compound, symmetry, case, functional, remark, result, experimental value
ScBi3Sb2Te9, "P3m1, #156", -, r2SCAN+D3(BJ), -, hole effective mass (harmonic mean over directions) 0.209 m0, -
NaCl-type cesium fluoride, -, -, DFT-PBEsol, -, hole effective mass (harmonic mean over directions) 1.812 m0, -
monoclinic WO3, P21/c, +1% biaxial strain in the (010) plane, hybrid DFT (HSE06), doubtful, hole effective mass (harmonic mean over directions) 1.641 m0, -
phosphorus, "R-3m, #166", 6 GPa, r2SCAN+D3(BJ), -, hole effective mass (harmonic mean over directions) 0.622 m0, "P (black phosphorus, Cmce) at ambient pressure: hole mass 0.166 m_e (single crystal, cyclotron mass, field perpendicular to bc plane, 10.4 meV, cyclotron resonance)"
C11H8BrN3O, "P-1, #2", 1 GPa, rVV10, doubtful, hole effective mass (harmonic mean over directions) 2.114 m0, -
Lu2CCl2, "P-3m1, #164", lattice fixed to that of Sc2CCl2, rVV10, -, hole effective mass (harmonic mean over directions) 0.903 m0; G_VRH 42.95 GPa; E_VRH 111.3 GPa; elastic constant C11 208.0 GPa; elastic constant C12 67.28 GPa, -
C18H16N4O2, "P-1, #2", 4 GPa, optB86b-vdW, doubtful, hole effective mass (harmonic mean over directions) 3.205 m0, -
Cd6S2SeTe3, Cm, -2% biaxial strain in the (001) plane, AM05, -, hole effective mass (harmonic mean over directions) 0.159 m0; strain energy per atom 4.245 meV atom⁻¹; average of the two in-plane principal stresses (tension taken as positive) -1.116 GPa, -
CH3F2NOS, "P-1, #2", -, r2SCAN+D3(BJ), doubtful, hole effective mass (harmonic mean over directions) 6.496 m0, -
Sr2ScAuO6, "Fm-3m, #225", -, SCAN, doubtful, hole effective mass (harmonic mean over directions) 2.310 m0, -
ScMnCl5, "C2/c, #15", -, DFT (r2SCAN), -, hole effective mass (harmonic mean over directions) 1.900 m0; largest local magnetic moment (spin contribution) 4.424 Bohr magnetons, -
AuPF6, "Fm-3m, #225", lattice fixed to that of AuAsF6, DFT-PBEsol, doubtful, hole effective mass (harmonic mean over directions) 4.611 m0, -
HfO2, P42/nmc, -, PBEsol+SOC, doubtful, hole effective mass (harmonic mean over directions) 1.670 m0, -
germanium disulfide, "Ibam, #72", -, MS1, -, hole effective mass (harmonic mean over directions) 2.162 m0, -
PbCdS2, "I-42d, #122", lattice fixed to that of PbZnS2, DFT (r2SCAN), doubtful, hole effective mass (harmonic mean over directions) 0.609 m0, -
hafnium germanate, "Cmmm, #65", -, DFT (LDA), -, hole effective mass (harmonic mean over directions) 1.633 m0, -